{"formula": "(2×1) Si(001) with H termination everywhere else", "case": "band of the Si-Si stretch of SiH3 bonded to Si (one mode per cell) at the reacting site after the step Si2H6(g) → Si2H5* + H* (at the two atoms of one dimer (bare Si and bare Ge)), cell area 2.4 nm²", "xc": "DFT-PBEsol", "remark": "the product may have lower forms", "harmonic vibrational frequency [1/cm]": 431}
{"formula": "β-Si3N4", "sg": "P63/m", "case": "interstitial C, charge +2, Cs symmetry, local vibrational mode: the highest of 2, an asymmetric N-C-N stretch", "xc": "PBEsol at r2SCAN's lattice", "remark": "the structure may be metastable in r2SCAN", "harmonic frequency [1/cm]": 1255}
{"formula": "alpha-Al2O3", "sg": "R-3c", "case": "Va(Al)–N(O) complex, charge +4, C1 symmetry, local vibrational mode: the highest of 3, mainly a stretch of O-N", "xc": "RPBE at r2SCAN's lattice", "remark": "its lab check passed, but had no case like this", "harmonic frequency [1/cm]": 1524}
{"formula": "α-cristobalite SiO2(101) surface with 4.9 single silanol groups per nm²", "case": "band of the antisymmetric C-H stretch of CH3 bonded to C (12 modes per cell) at the reacting site after the step O-H* + Mo(NtBu)2(NMe2)2 → O-Mo(NtBu)2(NMe2)* + HNMe2, cell area 1.6 nm²", "xc": "r2SCAN+rVV10", "remark": "such values missed their lab check in r2SCAN+rVV10; the product may have lower forms", "intensity-weighted band center in the harmonic approximation [1/cm]": 3100, "fundamental frequency in the Morse oscillator model [1/cm]": 2972, "harmonic wavenumber after deuteration (H → D) [1/cm]": 2296}
{"formula": "adsorbate-free (-111) face of monoclinic-phase HfO2", "case": "band of the C-H stretch of CH3 bonded to N (the 3rd highest in wavenumber of 3 such; one mode per cell) at the reacting site after the step SiMe3(NMe2) → SiMe3* + NMe2*, cell area 1.3 nm²", "xc": "r2SCAN+rVV10", "remark": "such values missed their lab check in r2SCAN+rVV10; the product may have lower forms", "harmonic vibrational frequency [1/cm]": 2784, "fundamental frequency in the Morse oscillator model [1/cm]": 2652, "harmonic wavenumber after deuteration (H → D) [1/cm]": 2027}